First-principles data

Task: estimate the DFT-r2SCAN result for BaTi6O13 (P-1).
Answer: rms displacement at 298 K (O, a) 0.076 Å, rms displacement at 298 K (O, b) 0.076 Å and rms displacement at 298 K (O, c) 0.078 Å

Task: estimate the r²SCAN+U result for Mg$_6$MnVO$_8$ (P4/mmm).
Answer: rms displacement at 298 K (Mg, c) 0.065 Å, rms displacement at 298 K (Mg, perpendicular to c) 0.067 Å, rms displacement at 298 K (Mn, c) 0.067 Å, rms displacement at 298 K (Mn, perpendicular to c) 0.063 Å, rms displacement at 298 K (V, c) 0.056 Å and rms displacement at 298 K (V, perpendicular to c) 0.055 Å

Task: estimate the r²SCAN+rVV10 result for Rb3K2AuBi2 (R-3m).
Answer: rms displacement at 298 K (Bi, c) 0.145 Å and rms displacement at 298 K (Bi, perpendicular to c) 0.163 Å

Task: estimate the DFT-r2SCAN result for Li6PS5I (Cc).
Answer: rms displacement at 298 K (S, a) 0.122 Å, rms displacement at 298 K (S, b) 0.123 Å, rms displacement at 298 K (S, c) 0.125 Å, rms displacement at 298 K (I, a) 0.140 Å, rms displacement at 298 K (I, b) 0.143 Å and rms displacement at 298 K (I, c) 0.136 Å

Task: estimate the DFT-r2SCAN result for Na$_5$Gd$_4$Si$_4$O$_{16}$F (I$\bar{4}$).
Answer: rms displacement at 298 K (O, c) 0.095 Å, rms displacement at 298 K (O, perpendicular to c) 0.093 Å, rms displacement at 298 K (F, c) 0.131 Å and rms displacement at 298 K (F, perpendicular to c) 0.093 Å

Task: estimate the DFT-r2SCAN result for SmBi$_2$O$_4$Cl (P4/mmm).
Answer: rms displacement at 298 K (Cl, c) 0.139 Å and rms displacement at 298 K (Cl, perpendicular to c) 0.136 Å

Task: estimate the DFT-r2SCAN result for Lu$_4$Zr$_3$O$_{12}$ (P1).
Answer: rms displacement at 298 K (Lu, a) 0.065 Å, rms displacement at 298 K (Lu, b) 0.065 Å, rms displacement at 298 K (Lu, c) 0.066 Å, rms displacement at 298 K (Zr, a) 0.059 Å, rms displacement at 298 K (Zr, b) 0.064 Å and rms displacement at 298 K (Zr, c) 0.063 Å

Task: estimate the r²SCAN+U result for NaFeGe$_2$O$_6$ (C2/c).
Answer: rms displacement at 298 K (Na, a) 0.140 Å, rms displacement at 298 K (Na, b) 0.103 Å, rms displacement at 298 K (Na, c) 0.126 Å, rms displacement at 298 K (Fe, a) 0.071 Å, rms displacement at 298 K (Fe, b) 0.072 Å and rms displacement at 298 K (Fe, c) 0.072 Å

Task: estimate the DFT-r2SCAN result for monoclinic YO(OH).
Answer: rms displacement at 298 K (H, a) 0.107 Å, rms displacement at 298 K (H, b) 0.311 Å and rms displacement at 298 K (H, c) 0.208 Å

Task: estimate the DFT-r2SCAN result for HfPN3 (C2/c).
Answer: rms displacement at 298 K (N, a) 0.062 Å, rms displacement at 298 K (N, b) 0.068 Å and rms displacement at 298 K (N, c) 0.064 Å

Q: What does DFT-r2SCAN give for Ba$_2$CaB$_6$O$_{12}$ (R$\bar{3}$)?
A: The rms displacement at 298 K (Ba, c) is 0.113 Å, the rms displacement at 298 K (Ba, perpendicular to c) is 0.089 Å, the rms displacement at 298 K (Ca, c) is 0.101 Å, the rms displacement at 298 K (Ca, perpendicular to c) is 0.089 Å, the rms displacement at 298 K (B, c) is 0.121 Å and the rms displacement at 298 K (B, perpendicular to c) is 0.083 Å.

Task: estimate the r²SCAN+rVV10 result for BaBiCuSe$_3$ (P2$_1$/m).
Answer: rms displacement at 298 K (Cu, a) 0.150 Å, rms displacement at 298 K (Cu, b) 0.152 Å, rms displacement at 298 K (Cu, c) 0.135 Å, rms displacement at 298 K (Se, a) 0.112 Å, rms displacement at 298 K (Se, b) 0.098 Å and rms displacement at 298 K (Se, c) 0.107 Å

Q: What does DFT-r2SCAN give for B$_2$AsP (I$\bar{4}$2d)?
A: The rms displacement at 298 K (B, c) is 0.062 Å, the rms displacement at 298 K (B, perpendicular to c) is 0.062 Å, the rms displacement at 298 K (As, c) is 0.052 Å, the rms displacement at 298 K (As, perpendicular to c) is 0.052 Å, the rms displacement at 298 K (P, c) is 0.053 Å and the rms displacement at 298 K (P, perpendicular to c) is 0.053 Å.

Q: What does r²SCAN+U give for MnFe$_2$Sb$_2$(PO$_4$)$_6$ (R$\bar{3}$)?
A: The rms displacement at 298 K (Mn, c) is 0.082 Å, the rms displacement at 298 K (Mn, perpendicular to c) is 0.126 Å, the rms displacement at 298 K (Fe, c) is 0.066 Å, the rms displacement at 298 K (Fe, perpendicular to c) is 0.077 Å, the rms displacement at 298 K (Sb, c) is 0.068 Å and the rms displacement at 298 K (Sb, perpendicular to c) is 0.062 Å.

Task: estimate the r²SCAN+U result for NiGeSbO$_6$ (P$\bar{3}$1c).
Answer: rms displacement at 298 K (O, c) 0.081 Å and rms displacement at 298 K (O, perpendicular to c) 0.073 Å

Task: estimate the DFT-r2SCAN result for alpha-Si3N4 (P31c).
Answer: rms displacement at 298 K (Si, c) 0.049 Å, rms displacement at 298 K (Si, perpendicular to c) 0.050 Å, rms displacement at 298 K (N, c) 0.059 Å and rms displacement at 298 K (N, perpendicular to c) 0.060 Å

Q: What does DFT-r2SCAN give for Ca2YNbO6 (P21/c)?
A: The rms displacement at 298 K (Nb, a) is 0.060 Å, the rms displacement at 298 K (Nb, b) is 0.058 Å, the rms displacement at 298 K (Nb, c) is 0.059 Å, the rms displacement at 298 K (O, a) is 0.088 Å, the rms displacement at 298 K (O, b) is 0.087 Å and the rms displacement at 298 K (O, c) is 0.091 Å.

Task: estimate the r²SCAN+rVV10 result for Ba$_2$GaSbO (P2$_1$/m).
Answer: rms displacement at 298 K (Sb, a) 0.103 Å, rms displacement at 298 K (Sb, b) 0.099 Å, rms displacement at 298 K (Sb, c) 0.111 Å, rms displacement at 298 K (O, a) 0.109 Å, rms displacement at 298 K (O, b) 0.108 Å and rms displacement at 298 K (O, c) 0.124 Å

Q: What does DFT-r2SCAN give for Cs$_2$PtH$_4$ (P4$_2$/mnm)?
A: The rms displacement at 298 K (Cs, c) is 0.196 Å, the rms displacement at 298 K (Cs, perpendicular to c) is 0.182 Å, the rms displacement at 298 K (Pt, c) is 0.172 Å, the rms displacement at 298 K (Pt, perpendicular to c) is 0.157 Å, the rms displacement at 298 K (H, c) is 0.219 Å and the rms displacement at 298 K (H, perpendicular to c) is 0.238 Å.

Q: What does r²SCAN+rVV10 give for BaAgScSe$_3$ (Cmcm)?
A: The rms displacement at 298 K (Ag, a) is 0.132 Å, the rms displacement at 298 K (Ag, b) is 0.121 Å, the rms displacement at 298 K (Ag, c) is 0.114 Å, the rms displacement at 298 K (Ba, a) is 0.093 Å, the rms displacement at 298 K (Ba, b) is 0.105 Å and the rms displacement at 298 K (Ba, c) is 0.127 Å.

Q: What does r²SCAN+rVV10 give for La$_2$NI$_3$ (C2/m)?
A: The rms displacement at 298 K (La, a) is 0.114 Å, the rms displacement at 298 K (La, b) is 0.104 Å, the rms displacement at 298 K (La, c) is 0.108 Å, the rms displacement at 298 K (N, a) is 0.119 Å, the rms displacement at 298 K (N, b) is 0.122 Å and the rms displacement at 298 K (N, c) is 0.112 Å.

Task: estimate the DFT-r2SCAN result for BaLaZrN3 (P21/m).
Answer: rms displacement at 298 K (Ba, a) 0.084 Å, rms displacement at 298 K (Ba, b) 0.090 Å, rms displacement at 298 K (Ba, c) 0.086 Å, rms displacement at 298 K (La, a) 0.078 Å, rms displacement at 298 K (La, b) 0.071 Å and rms displacement at 298 K (La, c) 0.072 Å

Q: What does DFT-r2SCAN give for BaPb$_2$BrF$_5$ (P4/nmm)?
A: The rms displacement at 298 K (Ba, c) is 0.107 Å, the rms displacement at 298 K (Ba, perpendicular to c) is 0.116 Å, the rms displacement at 298 K (Pb, c) is 0.106 Å, the rms displacement at 298 K (Pb, perpendicular to c) is 0.107 Å, the rms displacement at 298 K (Br, c) is 0.163 Å and the rms displacement at 298 K (Br, perpendicular to c) is 0.151 Å.

Q: What does r²SCAN+rVV10 give for Cu$_2$MoSe$_4$ (I$\bar{4}$2m)?
A: The rms displacement at 298 K (Cu, c) is 0.148 Å, the rms displacement at 298 K (Cu, perpendicular to c) is 0.109 Å, the rms displacement at 298 K (Mo, c) is 0.110 Å, the rms displacement at 298 K (Mo, perpendicular to c) is 0.082 Å, the rms displacement at 298 K (Se, c) is 0.128 Å and the rms displacement at 298 K (Se, perpendicular to c) is 0.111 Å.

Task: estimate the DFT-r2SCAN result for Al$_2$SeO$_6$ (Pnnm).
Answer: rms displacement at 298 K (Al, a) 0.061 Å, rms displacement at 298 K (Al, b) 0.054 Å, rms displacement at 298 K (Al, c) 0.056 Å, rms displacement at 298 K (Se, a) 0.055 Å, rms displacement at 298 K (Se, b) 0.043 Å and rms displacement at 298 K (Se, c) 0.046 Å

Q: What does DFT-r2SCAN give for MnScGaS4 (Pnma)?
A: The rms displacement at 298 K (Mn, a) is 0.128 Å, the rms displacement at 298 K (Mn, b) is 0.110 Å, the rms displacement at 298 K (Mn, c) is 0.112 Å, the rms displacement at 298 K (Sc, a) is 0.090 Å, the rms displacement at 298 K (Sc, b) is 0.094 Å and the rms displacement at 298 K (Sc, c) is 0.092 Å.

Task: estimate the DFT-r2SCAN result for BiCu$_3$Se$_4$ (Pmn2$_1$).
Answer: rms displacement at 298 K (Bi, a) 0.146 Å, rms displacement at 298 K (Bi, b) 0.143 Å, rms displacement at 298 K (Bi, c) 0.127 Å, rms displacement at 298 K (Cu, a) 0.143 Å, rms displacement at 298 K (Cu, b) 0.142 Å and rms displacement at 298 K (Cu, c) 0.139 Å

Task: estimate the DFT-r2SCAN result for Be$_4$Te$_3$Se (P$\bar{4}$m2).
Answer: rms displacement at 298 K (Be, c) 0.097 Å, rms displacement at 298 K (Be, perpendicular to c) 0.098 Å, rms displacement at 298 K (Te, c) 0.080 Å, rms displacement at 298 K (Te, perpendicular to c) 0.079 Å, rms displacement at 298 K (Se, c) 0.080 Å and rms displacement at 298 K (Se, perpendicular to c) 0.080 Å

Task: estimate the r²SCAN+rVV10 result for SrSnSe3 (Pnma).
Answer: rms displacement at 298 K (Se, a) 0.099 Å, rms displacement at 298 K (Se, b) 0.096 Å and rms displacement at 298 K (Se, c) 0.097 Å

Q: What does r²SCAN+U give for CaMn(CO$_3$)$_2$ (R$\bar{3}$)?
A: The rms displacement at 298 K (O, c) is 0.122 Å and the rms displacement at 298 K (O, perpendicular to c) is 0.099 Å.

Q: What does r²SCAN+U give for RbVO(PO$_4$) (P2$_1$2$_1$2$_1$)?
A: The rms displacement at 298 K (Rb, a) is 0.110 Å, the rms displacement at 298 K (Rb, b) is 0.139 Å, the rms displacement at 298 K (Rb, c) is 0.137 Å, the rms displacement at 298 K (V, a) is 0.096 Å, the rms displacement at 298 K (V, b) is 0.092 Å and the rms displacement at 298 K (V, c) is 0.097 Å.

Task: estimate the DFT-r2SCAN result for Sr2Cu2HfS5 (C2/m).
Answer: rms displacement at 298 K (Hf, a) 0.094 Å, rms displacement at 298 K (Hf, b) 0.089 Å, rms displacement at 298 K (Hf, c) 0.092 Å, rms displacement at 298 K (S, a) 0.093 Å, rms displacement at 298 K (S, b) 0.089 Å and rms displacement at 298 K (S, c) 0.096 Å